Simulation summary

With DFT (r2SCAN), we obtain for a germanium self-interstitial (Ge_i) in zinc-blende SiGe (atomically ordered alloy, net magnetization 1 μB/cell (q = +1), 0 μB/cell (q = 0), metastable structure at q = +1) (remark: one charge is never the lowest (negative U); the same atoms are lower as another defect; one charge would lose its carrier to a band; such energies were too low in their lab check) a vertical emission energy if radiative (electron capture at charge +1) of 0.38 eV and a vertical photoionization energy (hole release from charge +1) of 0.40 eV.
With DFT (r2SCAN), we obtain for an iridium interstitial defect (Ir_i) in m-HfO2 (spin magnetic moments of 0 and 1 μB in charge states +3 and +2, respectively) (remark: a lower electronic state was found; such energies were too low in their lab check) a vertical emission energy if radiative (electron capture at charge +3) of 1.09 eV.
With DD-r2SCAN, we obtain for the germanium-hydrogen pair (Ge_Ga–H_i) in GaN (net spin moment: 1 μB for charge +1, 0 μB for charge 0, metastable defect configuration for charge 0) (remark: one charge is never the lowest (negative U); the pair isn't bound at some charges; such values missed their lab check) a vertical emission energy if radiative (electron capture at charge +1) of 0.09 eV, a vertical photoionization energy (electron release from charge 0) of 1.80 eV, a vertical emission energy if radiative (hole capture at charge 0) of 1.89 eV and a vertical photoionization energy (hole release from charge +1) of 3.61 eV.
Calculations on a manganese substitutional on silicon (MnSi) in beta-Si3N4 (spin magnetic moments of 2 and 3 μB in charge states +1 and 0, respectively) with DD-r2SCAN (remark: such values missed their lab check) yield a vertical emission energy if radiative (electron capture at charge +1) of 5.22 eV, a vertical photoionization energy (electron release from charge 0) of 6.80 eV, a vertical emission energy if radiative (hole capture at charge 0) of 0.15 eV and a vertical photoionization energy (hole release from charge +1) of 1.73 eV.